clean α-Al2O3(0001) surface, surface Al atom (bonded to 3 O, and to F of the adsorbate; 0.5 Å above the adsorbate-free surface's top heavy atom) beside the adsorbed product of the step WF5* → WF4* + F* (earlier: WF6 dissociates at its bond to F), surface coverage 0.73 nm⁻²
functional: HSE06 ΔSCF on r2SCAN+rVV10 geometries
remark: its lab check passed, but had no case like this; the product may have lower forms
Al 2p3/2 relative binding energy (substrate line set to zero): -1.00 eV